First-principles data

We ran PET-MAD-S 1.6 (machine-learned potential) on ordered Hf₀.₅Zr₀.₅N in P4/nmm and found that its elastic tensor component C44 is 96.96 GPa, its Poisson's ratio (Voigt–Reuss–Hill average) is 0.245, its longitudinal wave velocity of the polycrystalline aggregate is 6.158 km/s, its isotropic aggregate VS is 3.579 km/s and its θD^el is 517.8 K.
As measured, C (P63/mmc) has a C44 of 3.84 GPa (graphite, from TA phonon dispersion slope, inelastic neutron scattering) and a Poisson's ratio of 0.31 (graphite, polycrystal, 298 K, isotropic graphite, extrapolated to zero porosity). We ran LDA on graphite (carbon) in P6₃/mmc and found that its elastic tensor component C44 is 4.78 GPa and its Poisson's ratio (Voigt–Reuss–Hill average) is 0.205.
We ran MACE-MPA-0 (machine-learned potential) on TaCoGe₂Si₂ in R3m and found that its elastic tensor component C44 is 95.40 GPa, its Poisson's ratio (Voigt–Reuss–Hill average) is 0.327, its longitudinal wave velocity of the polycrystalline aggregate is 5.250 km/s, its isotropic aggregate VS is 2.661 km/s and its θD^el is 355.9 K.
When YGaN₂ in R-3m is calculated with rev-vdW-DF2, the elastic tensor component C44 is 55.34 GPa.
We ran SevenNet-l3i5 (machine-learned potential) on V2MnNi in P4/mmm and found that its elastic tensor component C44 is 51.88 GPa, its Poisson's ratio (Voigt–Reuss–Hill average) is 0.371, its longitudinal wave velocity of the polycrystalline aggregate is 5.620 km/s, its isotropic aggregate VS is 2.541 km/s and its θD^el is 368.6 K.
We ran PET-OMat-S (machine-learned potential) on Au2In3Sb in R3m and found that its elastic tensor component C44 is 8.18 GPa.
We ran PET-MAD-S 1.6 (machine-learned potential) on SrMg2N2 in P-3m1 and found that its elastic tensor component C44 is 84.11 GPa.
When Zn₂TiGeO₆ in R3 is calculated with MACE-MPA-0 (machine-learned potential), the elastic tensor component C44 is 71.80 GPa, the Poisson's ratio (Voigt–Reuss–Hill average) is 0.300, the longitudinal wave velocity of the polycrystalline aggregate is 7.186 km/s, the isotropic aggregate VS is 3.841 km/s and the θD^el is 587.6 K.
We ran PET-OMAD-S (machine-learned potential) on ordered Na₀.₅Li₀.₅ScS₂ in P4/mmm and found that its elastic tensor component C44 is 35.92 GPa.
As measured, CdS (P63mc) has a C44 of 15 GPa (greenockite, 298 K), a Poisson's ratio of 0.38 (hexagonal, polycrystal, 293 K), a longitudinal speed of sound of 4.5 km/s (300 K), a transverse speed of sound of 1800 m/s (hexagonal, class 6mm, piezoelectrically stiffened shear mode v4D) and a Debye temperature of 215 K (wurtzite, calorimetric, low-temperature limit). We ran MACE-MPA-0 (machine-learned potential) on wurtzite cadmium sulfide and found that its elastic tensor component C44 is 12.79 GPa, its Poisson's ratio (Voigt–Reuss–Hill average) is 0.369, its longitudinal wave velocity of the polycrystalline aggregate is 3.940 km/s, its isotropic aggregate VS is 1.798 km/s and its θD^el is 202.8 K.
When In₂GaP₃ in I-4m2 is calculated with PET-OMat-S (machine-learned potential), the elastic tensor component C44 is 46.82 GPa, the Poisson's ratio (Voigt–Reuss–Hill average) is 0.262, the Vickers hardness (empirical model) is 5.367 GPa, the longitudinal wave velocity of the polycrystalline aggregate is 4.987 km/s, the isotropic aggregate VS is 2.832 km/s and the θD^el is 322.7 K.
When Ba₃ZnP₂S in P4/mmm is calculated with PBE+D3(BJ), the elastic tensor component C44 is -11.86 GPa.
When KBa2PCl2 in P-6m2 is calculated with PET-OMat-S (machine-learned potential), the elastic tensor component C44 is 9.82 GPa.
When MgZrRuIn in P4mm is calculated with PET-MAD-S 1.6 (machine-learned potential), the elastic tensor component C44 is 59.34 GPa, the Poisson's ratio (Voigt–Reuss–Hill average) is 0.264, the longitudinal wave velocity of the polycrystalline aggregate is 4.480 km/s, the isotropic aggregate VS is 2.536 km/s and the θD^el is 313.8 K.
We ran PBEsol on ordered InP₀.₅As₀.₅ in P-4m2 and found that its elastic tensor component C44 is 38.48 GPa, its Poisson's ratio (Voigt–Reuss–Hill average) is 0.291, its Vickers hardness (empirical model) is 4.376 GPa, its longitudinal wave velocity of the polycrystalline aggregate is 4.350 km/s, its isotropic aggregate VS is 2.360 km/s and its θD^el is 262.1 K.
Experiment gives VC (Fm-3m) a Poisson's ratio of 0.22 (298 K). We ran r2SCAN on rock-salt vanadium carbide and found that its elastic tensor component C44 is 211.3 GPa, its Poisson's ratio (Voigt–Reuss–Hill average) is 0.213, its longitudinal wave velocity of the polycrystalline aggregate is 10.35 km/s, its isotropic aggregate VS is 6.249 km/s and its θD^el is 991.6 K.
Experiment gives CdO (NaCl type, Fm-3m) a Debye temperature of 255 K (298 K, diffraction, X-ray Debye-Waller factors). When wurtzite cadmium oxide is calculated with MACE-MPA-0 (machine-learned potential), the elastic tensor component C44 is 19.28 GPa, the Poisson's ratio (Voigt–Reuss–Hill average) is 0.406, the longitudinal wave velocity of the polycrystalline aggregate is 4.299 km/s, the isotropic aggregate VS is 1.710 km/s and the θD^el is 224.1 K.
We ran PET-MAD-S 1.6 (machine-learned potential) on YAl₂N₃ in P-3m1 and found that its elastic tensor component C44 is 137.9 GPa, its Poisson's ratio (Voigt–Reuss–Hill average) is 0.232, its longitudinal wave velocity of the polycrystalline aggregate is 8.854 km/s, its isotropic aggregate VS is 5.231 km/s and its θD^el is 792.4 K.
We ran PET-OMat-S (machine-learned potential) on CoRhAl₂ in P4/mmm and found that its elastic tensor component C44 is 118.2 GPa, its Poisson's ratio (Voigt–Reuss–Hill average) is 0.271, its longitudinal wave velocity of the polycrystalline aggregate is 6.604 km/s, its isotropic aggregate VS is 3.702 km/s and its θD^el is 527.3 K.
We ran PET-OMAD-S+D3(BJ) (machine-learned potential) on YInB2N4 in R3m and found that its elastic tensor component C44 is 25.09 GPa, its Poisson's ratio (Voigt–Reuss–Hill average) is 0.233, its longitudinal wave velocity of the polycrystalline aggregate is 5.503 km/s, its isotropic aggregate VS is 3.247 km/s and its θD^el is 487.0 K.
We ran LDA on ordered Sn₀.₅Ge₀.₅Se₀.₅Te₀.₅ in P4/mmm and found that its elastic tensor component C44 is 21.29 GPa, its Poisson's ratio (Voigt–Reuss–Hill average) is 0.231, its longitudinal wave velocity of the polycrystalline aggregate is 4.111 km/s, its isotropic aggregate VS is 2.432 km/s and its θD^el is 271.7 K.
We ran PET-MAD-S 1.6+D3(BJ) (machine-learned potential) on ordered AlTe₀.₅Se₀.₂₅S₀.₂₅ in P3m1 (cell parameters taken from Ga₄Te₂SeS) and found that its elastic tensor component C44 is 12.42 GPa.
When Li₄Cr₃NiO₈ in R-3m is calculated with PET-OMat-S (machine-learned potential) (remark: not the ground state), the elastic tensor component C44 is 33.38 GPa, the Poisson's ratio (Voigt–Reuss–Hill average) is 0.296, the longitudinal wave velocity of the polycrystalline aggregate is 6.840 km/s, the isotropic aggregate VS is 3.682 km/s and the θD^el is 587.3 K.
We ran PET-OMat-S (machine-learned potential) on ordered HfGe₀.₅Si₀.₅Se in P-4m2 and found that its elastic tensor component C44 is 74.19 GPa.